Ag2PbPAs (P4mm, #99); PET-OMAD-S (machine-learned potential); elastic stiffness coefficient c11: 71.09 GPa; elastic stiffness coefficient c12: 50.38 GPa; elastic stiffness coefficient c13: 41.67 GPa; elastic stiffness coefficient c33: 81.06 GPa; elastic stiffness coefficient c44: -6.24 GPa
fcc Ta; DFT-PBE (remark: doubtful: the cell is unstable against strain in DFT); elastic stiffness coefficient c11: 115.7 GPa; elastic stiffness coefficient c12: 228.1 GPa; elastic stiffness coefficient c44: 65.52 GPa
BaCuSnSe4 (I4mm); SevenNet-l3i5 (machine-learned potential); elastic stiffness coefficient c11: 64.44 GPa; elastic stiffness coefficient c12: 48.40 GPa; elastic stiffness coefficient c13: 23.53 GPa; elastic stiffness coefficient c33: 48.14 GPa; elastic stiffness coefficient c44: -7.10 GPa
K5AgSe3 (P-62m, #189); PET-MAD-S 1.6 (machine-learned potential) (remark: doubtful: the cell is unstable against strain in DFT); elastic stiffness coefficient c11: 28.10 GPa; elastic stiffness coefficient c12: 24.49 GPa; elastic stiffness coefficient c13: -0.81 GPa; elastic stiffness coefficient c33: 23.56 GPa; elastic stiffness coefficient c44: -2.92 GPa
TiVO4 (I-4m2, #119); MACE-MPA-0 (machine-learned potential); elastic stiffness coefficient c11: 193.2 GPa; elastic stiffness coefficient c12: 223.7 GPa; elastic stiffness coefficient c13: 133.6 GPa; elastic stiffness coefficient c33: 183.8 GPa; elastic stiffness coefficient c44: 9.92 GPa
ThLa (Pm-3m, #221); DFT (r2SCAN) (remark: doubtful: the cell is unstable against strain in DFT); elastic stiffness coefficient c11: -3.49 GPa; elastic stiffness coefficient c12: 60.35 GPa; elastic stiffness coefficient c44: 18.66 GPa
NiPt (Pm-3m, #221), using the NiAl cell parameters; PET-OMat-S (machine-learned potential); elastic stiffness coefficient c11: 281.9 GPa; elastic stiffness coefficient c12: 370.9 GPa; elastic stiffness coefficient c44: 204.6 GPa
SnC4Si (P3m1, #156); MACE-MPA-0 (machine-learned potential); elastic stiffness coefficient c11: 293.5 GPa; elastic stiffness coefficient c12: 156.9 GPa; elastic stiffness coefficient c13: 80.06 GPa; elastic stiffness coefficient c33: 369.6 GPa; elastic stiffness coefficient c44: -331.3 GPa
Ti2TaW3Al10 (P4mm, #99); PET-MAD-S 1.6 (machine-learned potential); elastic stiffness coefficient c11: 160.1 GPa; elastic stiffness coefficient c12: 163.7 GPa; elastic stiffness coefficient c13: 82.65 GPa; elastic stiffness coefficient c33: 245.3 GPa; elastic stiffness coefficient c44: 89.10 GPa
B2 MnPt (Pm-3m, #221); PET-OMat-S (machine-learned potential) (remark: not the ground state); elastic stiffness coefficient c11: 128.2 GPa; elastic stiffness coefficient c12: 159.6 GPa; elastic stiffness coefficient c44: 96.39 GPa
ScBN2 (P3m1, #156), P = 5 GPa; PET-OMat-S (machine-learned potential); elastic stiffness coefficient c11: -539.9 GPa; elastic stiffness coefficient c12: 860.9 GPa; elastic stiffness coefficient c13: 164.1 GPa; elastic stiffness coefficient c33: 400.1 GPa; elastic stiffness coefficient c44: -282.4 GPa
HfZr2SnSe8 (I-4, #82); MACE-MPA-0 (machine-learned potential); elastic stiffness coefficient c11: 117.6 GPa; elastic stiffness coefficient c12: 51.00 GPa; elastic stiffness coefficient c13: 43.34 GPa; elastic stiffness coefficient c33: 90.63 GPa; elastic stiffness coefficient c44: -1.80 GPa
CdSnO2 (I4mm), on the lattice of CuSnO2; DFT-PBEsol; elastic stiffness coefficient c11: 139.4 GPa; elastic stiffness coefficient c12: 216.5 GPa; elastic stiffness coefficient c13: 194.0 GPa; elastic stiffness coefficient c33: 275.3 GPa; elastic stiffness coefficient c44: -20.34 GPa
cubic HfO2 (Fm-3m, #225); DFT (r2SCAN) (remark: doubtful: two programs disagree under PBEsol); elastic stiffness coefficient c11: 618.1 GPa
Li2O (Pn-3m); optB88-vdW (remark: doubtful: the cell is unstable against strain in DFT); elastic stiffness coefficient c11: 43.15 GPa; elastic stiffness coefficient c12: 52.69 GPa; elastic stiffness coefficient c44: 31.89 GPa
PbGeNAs (P3m1, #156); PET-OMat-S (machine-learned potential); elastic stiffness coefficient c11: 129.1 GPa; elastic stiffness coefficient c12: 70.81 GPa; elastic stiffness coefficient c13: 16.22 GPa; elastic stiffness coefficient c33: 101.4 GPa; elastic stiffness coefficient c44: -9.12 GPa
Na2ClBr (P4/mmm, #123); MACE-MPA-0 (machine-learned potential); elastic stiffness coefficient c11: 69.43 GPa; elastic stiffness coefficient c12: -2.39 GPa; elastic stiffness coefficient c13: -2.22 GPa; elastic stiffness coefficient c33: 70.37 GPa; elastic stiffness coefficient c44: -6.65 GPa
CuAl2 (I4/mmm); PET-OMat-S (machine-learned potential); elastic stiffness coefficient c11: 143.1 GPa; elastic stiffness coefficient c12: 97.68 GPa; elastic stiffness coefficient c13: 60.56 GPa; elastic stiffness coefficient c33: 171.4 GPa; elastic stiffness coefficient c44: -6.08 GPa
Ag2Cu2Al3 (I4mm, #107); SevenNet-l3i5 (machine-learned potential) (remark: doubtful: it relaxed to a cell whose proportions differ from the given one's by over 8%); elastic stiffness coefficient c11: 107.4 GPa; elastic stiffness coefficient c12: 109.0 GPa; elastic stiffness coefficient c13: 104.5 GPa; elastic stiffness coefficient c33: 123.2 GPa; elastic stiffness coefficient c44: 33.58 GPa
PbSnAs2 (R3m); PET-OMat-S+D3(BJ) (machine-learned potential); elastic stiffness coefficient c11: 56.00 GPa; elastic stiffness coefficient c12: 19.98 GPa; elastic stiffness coefficient c13: 14.53 GPa; elastic stiffness coefficient c33: 35.21 GPa; elastic stiffness coefficient c44: -11.06 GPa
K2CoPdF6 (P4/mmm, #123); CHGNet 0.3.0 (machine-learned potential); elastic stiffness coefficient c11: 108.9 GPa; elastic stiffness coefficient c12: 30.17 GPa; elastic stiffness coefficient c13: 29.44 GPa; elastic stiffness coefficient c33: 116.9 GPa; elastic stiffness coefficient c44: -13.19 GPa
EuCdSTe (R3m, #160); PET-OMat-S (machine-learned potential); elastic stiffness coefficient c11: 44.14 GPa; elastic stiffness coefficient c12: 54.19 GPa; elastic stiffness coefficient c13: 30.22 GPa; elastic stiffness coefficient c33: 60.17 GPa; elastic stiffness coefficient c44: -3.46 GPa
Bi-V, P = 0.5 GPa; MACE-MPA-0 (machine-learned potential); elastic stiffness coefficient c11: 51.64 GPa; elastic stiffness coefficient c12: 60.56 GPa; elastic stiffness coefficient c44: 23.79 GPa
ZnF2 (Fm-3m, #225); PET-OMAD-S (machine-learned potential) (remark: doubtful: the cell is unstable against strain in DFT); elastic stiffness coefficient c11: 270.1 GPa; elastic stiffness coefficient c12: 63.42 GPa; elastic stiffness coefficient c44: -3.36 GPa